Calculated properties

When tetragonal Sr2Cu6P5 (I4/mmm, no. 139) is calculated with PBEsol, the modulus of elasticity in shear is 57 GPa and the Young's modulus is 146 GPa.